Computed values

HSE06 predicts that intermetallic Pd3Al (Pm-3m, #221) has a volume of 14.5 Å³/atom. PBEsol gives BaMnNiP2 (barium manganese nickel phosphide) (I-4m2, #119) a volume of 17.5 Å³/atom. r2SCAN predicts that intermetallic Ti3Mo5 (P4/mmm, #123) (-2.4% (110) biaxial strain) has a volume of 15.4 Å³/atom. PBEsol gives Li2RbAsCl6 (R-3, #148) a volume of 26.8 Å³/atom.